r2SCAN+rVV10 predicts that Y(MeCp)3 adsorbed on α-cristobalite SiO2(101) with 4.9 single silanols per nm² (coverage 0.61 per nm², intact) (remark: this method missed its lab check) has an adsorption energy, negative when adsorption is favourable of -1.50 eV. rev-vdW-DF2//r2SCAN+rVV10 gives H₂O on non-crystalline Si₃N₄ with surface densities of 4.3 NH₂ and 4.3 NH per nm² (coverage 0.86 per nm², intact) (remark: not checked against measurements; one small patch, and a learned potential made the glass; the surface is metastable, as it has a lower form) an adsorption energy, negative when adsorption is favourable of -0.71 eV. RPA+rSE@PBEsol//r2SCAN+rVV10 gives AlMe3 adsorbed on bare Si(111), with adatoms and rest atoms (2×2) (coverage 0.65 per nm², intact) (remark: not checked against measurements; counts from the monomer, though the vapour can be largely dimers; at best metastable, as a reacted form is lower in r2SCAN+rVV10) an adsorption energy, negative when adsorption is favourable of -1.20 eV. ωB97M-V//r2SCAN+rVV10 predicts that atomic H adsorbed on hydroxylated monoclinic HfO2(-111), with 2.3 terminal OH, 2.3 bridging OH and 2.3 H2O per nm² (coverage 0.76 per nm²) (remark: not checked against measurements) has an adsorption energy, negative when adsorption is favourable of -0.35 eV and an adsorption energy E_ads, with ½ E(H₂) as the adsorbate reference of 2.01 eV. optB88-vdW//rev-vdW-DF2 gives adsorbed BCl₃ on Cu(111) (remark: the same calculation in rev-vdW-DF2 missed its lab check) a surface binding energy of the adsorbate, E_b (negative if bound) of -0.40 eV and a ΔE_form with HCl, BH₃ and H₂ gases as the energy reference of -2.83 eV. r2SCAN+rVV10//rev-vdW-DF2 gives the CH₂CH₂CH₂CHCH ring adsorbed on Al/Rh-terminated RhAl(110) (remark: the same calculation in rev-vdW-DF2 missed its lab check) a surface binding energy of the adsorbate, E_b (negative if bound) of -1.39 eV and a formation energy referenced to gas-phase CH₄ and H₂ of 4.04 eV. RPBE//rev-vdW-DF2 gives TiF₄/TiN(100) with mixed N/Ti termination (remark: the same calculation in rev-vdW-DF2 missed its lab check) a surface binding energy of the adsorbate, E_b (negative if bound) of -1.63 eV and an E_f [reference phases: Ti(s), HF(g), H₂(g)] of -7.32 eV. HSE06-D3//r2SCAN+rVV10 gives borazine adsorbed on hydroxylated α-Al2O3(0001), with 15.3 bridging OH per nm² (coverage 0.73 per nm², intact) (remark: not checked against measurements) an adsorption energy, negative when adsorption is favourable of -0.61 eV.